Simulation summary

At the rev-vdW-DF2 level, the band of the bend of OH bonded to Si (mixed with the Si-O stretch of OH bonded to Si; motion of the slab's own bonds; one mode per cell) at the reacting site before the step O-H* + Hf(MeCp)2Me(OMe) → O-Hf(MeCp)Me(OMe)* + MeCpH on (101) surface of α-cristobalite SiO₂ with 4.9 Q³ silanols/nm² (cell area 1.6 nm²) (remark: not checked against measurements) shows an I_IR per cell (E ⊥ surface) of 11 km/mol.